Calculated properties

We ran r²SCAN on the (101̄4) surface of rhombohedral MgZrN₂ [R3̄m, rhombohedral] and found that its surface formation energy is 1.3 J m-2. We ran r²SCAN on the (1 1 0) surface of orthorhombic-I hafnium oxide [Pbca, orthorhombic] and found that its surface formation energy is 1.7 J m-2. When the (1 1 2) surface of tetragonal WPt₃ [I4/mmm, tetragonal] is calculated with r²SCAN, the surface formation energy is 2.0 J m-2. We ran r²SCAN on the (01-12) surface of alpha-Ga2O3 [R-3c] and found that its surface formation energy is 1.5 J m-2. We ran r²SCAN on the (101̄3) surface of hexagonal Ti₂WB₂C₂ [P6̄m2, hexagonal] and found that its surface formation energy is 2.5 J m-2. We ran r²SCAN on the (0 0 1) surface of tetragonal BaCaB₄C₄ [P4/nbm, tetragonal] (remark: may be polar) and found that its surface formation energy is 1.5 J m-2. We ran r2SCAN+rVV10 on the (1 0 0) surface of monoclinic H₆B₈O₁₅ [Pc, monoclinic] and found that its surface formation energy is 0.5 J m-2. When the (1 0 0) surface of triclinic Ag₅(BF₄)₂F₄ [P1̄, triclinic] is calculated with r²SCAN, the surface formation energy is 0.2 J m-2. We ran r²SCAN on the (1 0 0) surface of cubic Ba₃SrHf₂Re₂O₁₂ [Pn3̄m, cubic] (remark: may be polar) and found that its surface formation energy is 1.4 J m-2. We ran r²SCAN on the (1 1 1) surface of cubic MnAl₃ [Pm3̄m, cubic] and found that its surface formation energy is 1.0 J m-2. We ran r2SCAN+rVV10 on the (0 1 0) surface of monoclinic As₂TeSeS [Cc, monoclinic] and found that its surface formation energy is 0.4 J m-2. We ran r²SCAN on the (1 0 1) surface of triclinic V₁₂Cu₃Ga₄AlN₄ [P1, triclinic] and found that its surface formation energy is 2.4 J m-2. When the (201) surface of GeO2 [P21/c] is calculated with r²SCAN, the surface formation energy is 1.4 J m-2. When the (1 1 1) surface of cubic Pb₂Ni₂O₇ [Fd3̄m, cubic] is calculated with r²SCAN, the surface formation energy is 0.6 J m-2. When the (001) surface of K4CdSF4 [I4/mmm] is calculated with r²SCAN, the surface formation energy is 0.1 J m-2. When the (0 1 0) surface of orthorhombic Li₂Mn₂GeO₅ [Imm2, orthorhombic] is calculated with r²SCAN, the surface formation energy is 0.7 J m-2. We ran r²SCAN on the (0001) surface of hexagonal WN₂ (tungsten dinitride) [P6₃/mmc, hexagonal] and found that its surface formation energy is 1.7 J m-2. When the (1 1 0) surface of tetragonal Mg₃Sb₂ (magnesium antimonide) [I4₁/acd, tetragonal] is calculated with r²SCAN, the surface formation energy is 0.5 J m-2. We ran r²SCAN on the (105) surface of Zr2O2Te [I4/mmm] and found that its surface formation energy is 0.9 J m-2. We ran r2SCAN+rVV10 on the (0 0 1) surface of monoclinic K₃TiMn₂P₃S [Cm, monoclinic] (remark: may be polar) and found that its surface formation energy is 0.4 J m-2. When the (1 0 0) surface of tetragonal CdIn₂SnAs₄ [I4̄, tetragonal] is calculated with r2SCAN+rVV10, the surface formation energy is 0.8 J m-2. We ran r²SCAN on the (0 0 1) surface of triclinic Ag₃Mn(NO₃)F₆ [P1, triclinic] and found that its surface formation energy is 0.2 J m-2. When the (1 1 0) surface of tetragonal V₅GaSb₂ [I4/mcm, tetragonal] is calculated with r²SCAN, the surface formation energy is 1.5 J m-2. When the (2 1 1) surface of tetragonal MgGa₂S₄ (magnesium thiogallate) [I4̄, tetragonal] is calculated with r²SCAN, the surface formation energy is 0.6 J m-2. When the (110) surface of Mn2PdGa8 [P4/mmm] is calculated with r²SCAN, the surface formation energy is 1.1 J m-2. We ran r²SCAN on the (112̄1) surface of hexagonal Sc₃Pt₂In₃ [P6̄2m, hexagonal] and found that its surface formation energy is 1.2 J m-2. When the (1 1 2) surface of orthorhombic FeNiSi [Pnma, orthorhombic] is calculated with r²SCAN, the surface formation energy is 2.0 J m-2. We ran r²SCAN on the (1 1 0) surface of orthorhombic BiHfTaO₆ [Pna2₁, orthorhombic] and found that its surface formation energy is 0.8 J m-2. When the (3 1 0) surface of tetragonal silicon disulfide is calculated with r²SCAN, the surface formation energy is 0.7 J m-2. We ran r²SCAN on the (112̄0) surface of trigonal NaAgF₂ [P3m1, trigonal] and found that its surface formation energy is 0.3 J m-2. When the (2 0 1) surface of tetragonal Ca₂Si (dicalcium silicide) [P4/nmm, tetragonal] is calculated with r²SCAN, the surface formation energy is 0.7 J m-2. We ran r²SCAN on the (213̄0) surface of hexagonal AgCuAl₂O₄ [P6̄m2, hexagonal] and found that its surface formation energy is 1.4 J m-2.